{"formula": "CsAgF3 perovskite", "sg": "I4/mcm", "case": "+2.25% uniaxial strain along [110]", "xc": "PBE", "average transverse strain [%]": -1.018}
{"formula": "LaGdB12", "sg": "Fm-3m", "case": "+1% uniaxial strain along [110]", "xc": "MACE-MPA-0 (machine-learned potential)", "cell volume per atom [Å3/atom]": 10.2}
{"formula": "ordered Zn0.5Hg0.5S", "sg": "P-4m2", "case": "-0.75% uniaxial strain along [100]", "xc": "PBE", "strain energy [meV atom⁻¹]": 0.163, "uniaxial stress σ (positive in tension) [GPa]": -0.361}
{"formula": "2H-WSe2", "case": "-4.5% uniaxial strain along [0001], other dimensions held", "xc": "PET-OMat-S+D3(BJ) (machine-learned potential)", "strain energy [meV atom⁻¹]": 10.31, "uniaxial stress σ (positive in tension) [GPa]": -4.236}